{"compound": "ordered AlP0.6As0.4", "space_group": "R3m", "method": "DFT-HSE06", "electron effective mass [m₀]": 0.32}
{"compound": "Cs2PdCl4", "space_group": "P4/mmm", "method": "DFT-PBEsol", "remark": "doubtful", "electron effective mass [m₀]": 1.40}
{"compound": "Y4Cu4O4SSe3", "space_group": "P4mm", "method": "DFT-PBEsol", "electron effective mass [m₀]": 0.25}
{"compound": "BaHfAs2O8", "space_group": "C2/m", "method": "DFT-PBEsol", "remark": "doubtful", "electron effective mass [m₀]": 0.50}